First-principles data

a Si dangling bond (backed by two Si and one O) with P in place of the Si near the interface of HfO2 on Si(001), 0.5 Å into the Si from interface 1, the upper (001) face of Si against HfO2 by HSE (remark: one site in one model) -> net spin moment of the cell at charge 0 0.00 Bohr magnetons, nearest-neighbor distance of the P atom, to O, charge state 0 1.663 angstrom, Q(P) from IAO analysis, charge state 0 0.34 e
Si dangling bond back-bonded to three N atoms near the interface of Si₃N₄ on the polar faces of Al₀.₂₅Ga₀.₇₅N, 1.0 Å inside the a-Si₃N₄ layer, measured from interface 2 with the N-face (0001̄) of Al₀.₂₅Ga₀.₇₅N by HSE (remark: one site in one model) -> net spin moment of the cell at charge -1 0.00 Bohr magnetons, nearest-neighbor distance of the Si atom, to N, charge state -1 1.864 angstrom, Q(Si) from IAO analysis, charge state -1 0.65 e
O vacancy near the interface in HfO₂/SiO₂/Si(001), 2.6 Å into the amorphous SiO2 from interface 3, the second interface of SiO2 with HfO2, at a site bonded to 1 Hf + 1 Si by HSE (remark: one site in one model) -> net spin moment of the cell at charge +1 1 Bohr magnetons, closest Si···Hf approach across the vacancy at charge state +1 3.86 angstrom, Hirshfeld spin population of the most spin-polarized atom, Si, charge state +1 0.54 Bohr magnetons
an adatom of Fe on free-standing monolayer 2H-MoS2 by HSE (remark: may be a broken-symmetry spin state; such sites, shapes and spins missed their lab check) -> total magnetic moment (spin only) in charge state -1 1 Bohr magnetons
H interstitial near the SiO₂/4H-SiC(11̄00) interface, depth of 1.8 Å in amorphous SiO₂ from interface 1, 1 O neighbor(s) in charge state +1, 1 O neighbor(s) in charge state -1 by HSE (remark: one site in one model; the H stays a proton, with its electrons on the stack's own atoms) -> net spin moment of the cell at charge -1 0.00 Bohr magnetons, nearest-neighbor distance of the H atom, to O, charge state -1 1 angstrom, Q(H) from IAO analysis, charge state -1 0.36 e
interstitial H near the interface of amorphous Al2O3 on amorphous In3GaZn2O8, 0.2 Å into the amorphous Al2O3 from interface 2, bonded to 1 O at charge +1, bonded to 1 Ga at charge -1 by HSE (remark: one site in one model; its depth differs with its charge) -> net spin moment of the cell at charge +1 0.00 Bohr magnetons, nearest-neighbor distance of the H atom, to O, charge state +1 0.984 angstrom, Q(H) from IAO analysis, charge state +1 0.38 e
defect complex of W_In and H near the interface of amorphous HfO₂ on amorphous In₃GaZn₂O₈, distance from interface 1 into the amorphous In₃GaZn₂O₈: 3.0 Å by HSE (remark: one site in one model; the passivant doesn't stay bonded at the defect) -> net spin moment of the cell at charge +4 0.00 Bohr magnetons
an O vacancy near the interface of amorphous HfO2 on amorphous In2O3, 4.2 Å into the amorphous HfO2 from interface 2, at a site bonded to 3 Hf by HSE (remark: one site in one model) -> net spin moment of the cell at charge +2 0.00 Bohr magnetons, shortest Hf–Hf internuclear distance across the vacancy with defect charge q = +2 4.11 angstrom
interstitial H near the interface of amorphous HfO2 on amorphous InGaZn4O7, 2.7 Å into the amorphous HfO2 from interface 1, bonded to 1 O at charge +1, bonded to 1 Ga + 1 Zn at charge -1 by HSE (remark: one site in one model; its depth differs with its charge) -> net spin moment of the cell at charge -1 0.00 Bohr magnetons, nearest-neighbor distance of the H atom, to Zn, charge state -1 1.646 angstrom, Q(H) from IAO analysis, charge state -1 -0.39 e
Sn adatom on freestanding monolayer 1T-SnSe₂ by HSE (remark: such sites, shapes and spins missed their lab check) -> total magnetic moment (spin only) in charge state +2 0.0 Bohr magnetons, total magnetic moment (spin only) in charge state +1 1 Bohr magnetons, total magnetic moment (spin only) in charge state 0 0.0 Bohr magnetons
defect complex of Sn_Zn and H near the interface of amorphous Al₂O₃ on amorphous InGaZn₄O₇, distance from interface 1 into the amorphous InGaZn₄O₇: 2.3 Å by HSE (remark: one site in one model) -> net spin moment of the cell at charge +3 0.00 Bohr magnetons
V_O near the a-SiO₂/a-InGaZnO₄ interface, 1.2 Å deep in the a-InGaZnO₄ layer measured from interface 2, bonded to 3 In by HSE (remark: one site in one model) -> net spin moment of the cell at charge -1 1 Bohr magnetons, shortest In–In internuclear distance across the vacancy with defect charge q = -1 2.87 angstrom, Hirshfeld spin population of the most spin-polarized atom, In, charge state -1 0.28 Bohr magnetons
interstitial H inside the layer in free-standing monolayer 1T-ZrS2 by HSE (remark: the same atoms are lower as another defect; such sites, shapes and spins missed their lab check) -> total magnetic moment (spin only) in charge state +1 0.0 Bohr magnetons, H–S bond length to the nearest neighbor (q = +1) 1.37 angstrom, Bader charge on H (q = +1) -0.13 e, total magnetic moment (spin only) in charge state -1 0.0 Bohr magnetons, H–Zr bond length to the nearest neighbor (q = -1) 2.06 angstrom, Bader charge on H (q = -1) -0.46 e
interstitial Se atom inside a free-standing 2H-WSe₂ monolayer at −2% biaxial strain by HSE (remark: the same atoms are lower as another defect; such sites, shapes and spins missed their lab check) -> total magnetic moment (spin only) in charge state +2 0.0 Bohr magnetons, total magnetic moment (spin only) in charge state +1 1 Bohr magnetons, total magnetic moment (spin only) in charge state -2 2 Bohr magnetons
N vacancy in the near-interface region of Si₃N₄ on polar-face GaN, 3.3-Å depth in GaN relative to interface 2, (0001̄) (N-polar) GaN face adjoining Si₃N₄, bonded to 4 Ga atoms by HSE (remark: one site in one model) -> net spin moment of the cell at charge +1 0.00 Bohr magnetons, shortest Ga–Ga internuclear distance across the vacancy with defect charge q = +1 3.00 angstrom
Sb adatom defect in free-standing monolayer InSe by HSE (remark: such sites, shapes and spins missed their lab check) -> total magnetic moment (spin only) in charge state +2 1 Bohr magnetons, Sb–Se bond length to the nearest neighbor (q = +2) 2.62 angstrom, elevation of the antimony atom above the sheet's outer plane of atoms with charge +2 1.71 angstrom, Bader charge on Sb (q = +2) 0.85 e, total magnetic moment (spin only) in charge state +1 2 Bohr magnetons, Sb–Se bond length to the nearest neighbor (q = +1) 2.59 angstrom
Ga dangling bond (backed by three N) with added Cl near the interface of Al2SiO5 on GaN(0001), 0.8 Å inside GaN from interface 1, Al₂SiO₅/GaN on the (0001) Ga face by HSE (remark: one site in one model; the passivant also bonds to other atoms) -> net spin moment of the cell at charge 0 0.00 Bohr magnetons, nearest-neighbor distance of the Cl atom, to Ga, charge state 0 2.189 angstrom, Q(Cl) from IAO analysis, charge state 0 -0.17 e
extra H atom at an interstitial site near the amorphous Al₂O₃/amorphous InGa₃Zn₂O₈ interface, depth of 0.6 Å in amorphous Al₂O₃ from interface 1, 1 O neighbor(s) in charge state +1, 2 O neighbor(s) in charge state -1 by HSE (remark: one site in one model; the H stays a proton, with its electrons on the stack's own atoms) -> net spin moment of the cell at charge -1 0.00 Bohr magnetons, nearest-neighbor distance of the H atom, to O, charge state -1 1.056 angstrom, Q(H) from IAO analysis, charge state -1 0.36 e
a Ge vacancy near the interface of pseudomorphic Si0.5Ge0.5 on Si(001), 2.1 Å into the Si0.5Ge0.5 from interface 1, at a site bonded to 2 Ge + 2 Si by HSE (remark: one site in one model) -> net spin moment of the cell at charge -1 1 Bohr magnetons, shortest Si–Si internuclear distance across the vacancy with defect charge q = -1 2.73 angstrom, Hirshfeld spin population of the most spin-polarized atom, Ge, charge state -1 0.20 Bohr magnetons
Si dangling bond (backed by three C) with N in place of the Si near the interface of Al2O3 on 4H-SiC(0001), d = 0.9 Å into 4H-SiC, interface 1: Al₂O₃/Si-face 4H-SiC(0001) by HSE (remark: one site in one model) -> net spin moment of the cell at charge 0 0.00 Bohr magnetons, nearest-neighbor distance of the N atom, to C, charge state 0 1.573 angstrom, Q(N) from IAO analysis, charge state 0 -0.25 e
N dangling bond (backed by two Si) with O in place of the N near the interface of Si3N4 on Si(001), distance from interface 2 into the amorphous Si₃N₄: 0.6 Å by HSE (remark: one site in one model) -> net spin moment of the cell at charge 0 0.00 Bohr magnetons, nearest-neighbor distance of the O atom, to Si, charge state 0 1.612 angstrom, Q(O) from IAO analysis, charge state 0 -0.89 e
near-interface O vacancy with both H and F added, for a-Al₂O₃ on a-InGaZnO₄, distance from interface 1 into the amorphous Al₂O₃: 0.6 Å by HSE (remark: one site in one model) -> net spin moment of the cell at charge +2 0.00 Bohr magnetons
single H atom on freestanding graphene with one C monovacancy, at its landing spot on the sheet by RPBE-D3(0) on r2SCAN+rVV10 geometries -> magnetic moment from the integrated net spin density 0.96 Bohr magnetons
K adatom on freestanding monolayer 1T-PtS₂ by HSE (remark: such sites, shapes and spins missed their lab check) -> total magnetic moment (spin only) in charge state +1 0.0 Bohr magnetons, K–S bond length to the nearest neighbor (q = +1) 3.31 angstrom, elevation of the potassium atom above the sheet's outer plane of atoms with charge +1 2.61 angstrom, Bader charge on K (q = +1) 0.93 e, total magnetic moment (spin only) in charge state 0 1 Bohr magnetons, K–S bond length to the nearest neighbor (q = 0) 3.10 angstrom
regular As-As bond with added F near the interface of Al2O3 on As-terminated In0.5Ga0.5As(001), d = 1.2 Å into In₀.₅Ga₀.₅As, interface 1: upper As-term. In₀.₅Ga₀.₅As(001)/Al₂O₃ by HSE (remark: one site in one model; the passivant doesn't stay bonded at the defect) -> net spin moment of the cell at charge -1 0.00 Bohr magnetons, nearest-neighbor distance of the F atom, to Al, charge state -1 1.779 angstrom, Q(F) from IAO analysis, charge state -1 -0.51 e
V_O–N complex near the a-Al₂O₃/bixbyite In₂O₃(001) interface, distance from interface 1 into the amorphous Al₂O₃: 0.1 Å by HSE (remark: one site in one model) -> net spin moment of the cell at charge +2 1 Bohr magnetons, nearest-neighbor distance of the N atom, to O, charge state +2 1.303 angstrom, Q(N) from IAO analysis, charge state +2 -0.38 e, Hirshfeld spin population of the most spin-polarized atom, N, charge state +2 0.51 Bohr magnetons
free-standing graphene with a six-atom hole (one ring) whose 6 rim atoms each carry one H, in a periodic sheet of 72 atoms by r2SCAN+rVV10 -> magnetic moment from the integrated net spin density 0.00 Bohr magnetons, radius of the widest straight channel through the sheet (to the nuclei) 1.81 Å, out-of-plane buckling 0.01 Å, largest displacement of an atom as the defect relaxes 0.12 Å
a Ge dangling bond (backed by two Ge and one O) with added H near the interface of Al2O3 on Ge(001), 0.2 Å into the Ge from interface 2, the lower (001) face of Ge against Al2O3 by HSE (remark: one site in one model) -> net spin moment of the cell at charge 0 0.00 Bohr magnetons
substitutional Se on the P site in freestanding single-layer black phosphorus by HSE (remark: such sites, shapes and spins missed their lab check) -> total magnetic moment (spin only) in charge state -1 0.0 Bohr magnetons, Se–P bond length to the nearest neighbor (q = -1) 2.28 angstrom, Bader charge on Se (q = -1) -0.26 e
free-standing 2H-WS₂ monolayer with an adsorbed Se atom by HSE (remark: such sites, shapes and spins missed their lab check) -> total magnetic moment (spin only) in charge state +1 1 Bohr magnetons, Se–S bond length to the nearest neighbor (q = +1) 2.11 angstrom, elevation of the selenium atom above the sheet's outer plane of atoms with charge +1 2.06 angstrom, Bader charge on Se (q = +1) 0.10 e, total magnetic moment (spin only) in charge state 0 0.0 Bohr magnetons, Se–S bond length to the nearest neighbor (q = 0) 2.10 angstrom
single oxygen vacancy with an added NH unit near the amorphous HfO₂/amorphous InGa₃Zn₂O₈ heterointerface, distance from interface 1 into the amorphous InGa₃Zn₂O₈: 0.7 Å by HSE (remark: one site in one model; the passivant doesn't stay bonded at the defect) -> net spin moment of the cell at charge +4 2 Bohr magnetons, Hirshfeld spin population of the most spin-polarized atom, N, charge state +4 1.04 Bohr magnetons
monolayer 1T-HfS₂ (free-standing) containing CH_S by HSE (remark: such sites, shapes and spins missed their lab check) -> total magnetic moment (spin only) in charge state +2 1 Bohr magnetons, total magnetic moment (spin only) in charge state +1 0.0 Bohr magnetons, total magnetic moment (spin only) in charge state 0 1 Bohr magnetons, total magnetic moment (spin only) in charge state -1 0.0 Bohr magnetons